Q: What does TASK give for tetragonal ordered In0.2Al0.8P0.8As0.2 (space group I-4, No. 82)?
A: The hole mass (harmonic mean over directions) is 0.355 m_e.